Computed values

r²SCAN-L predicts that HfTiNi2Si8 (space group P2/m) (remark: doubtful: it includes the strain energy of another functional's geometry) has an energy of formation of -0.26 eV/atom. HISS predicts that BeHg$_3$S$_4$ (space group I-42m) (-1% (001) biaxial strain) has a volume of 21.8 Å³/atom. GGA-PBEsol predicts that Nb$_4$TiN$_5$ (space group Amm2) (remark: without LO-TO splitting) has a top optical phonon of 567 cm-1. HISS predicts that Cd6Se3Te2S (space group P31m) has a hole mass (harmonic mean over directions) of 0.349 m_e, a shear modulus (Hill average) of 17.11 GPa, a Young's modulus (Hill average) of 46.21 GPa, a highest zone-centre vibration of the computed cell of 274.4 cm⁻¹, an energy of mixing from Cd2SeTe and Cd2SeS in the P3m1 structure of -3.333 meV/atom and a Poisson's ratio (Hill average) of 0.350. MACE-MPA-0 (machine-learned potential) gives ordered In$_{0.2}$Ga$_{0.4}$Al$_{0.4}$P$_{0.6}$Sb$_{0.4}$ (space group Cm) a longitudinal speed of sound in a polycrystal of 4.945 km/s, a transverse speed of sound in a polycrystal of 2.647 km/s and an elastic Debye temperature of 301.7 K. r²SCAN gives Pb$_2$CdSTe$_2$ (space group P-3m1) a mean electron mass of 0.20 m_e. HSE predicts that lutetium tantalate (space group P2/c) has a calculated band gap of 6.06 eV. PBEsol+D3 predicts that ordered LiMg$_{0.5}$Zn$_{0.5}$H$_3$ (space group R3) (under 6 GPa) has a calculated band gap of 2.64 eV.